{"formula": "Rh2VSn", "sg": "I4/mmm", "case": "(112) surface", "xc": "r2SCAN", "adsorption energy of whole H2O in r2SCAN [eV]": -0.81}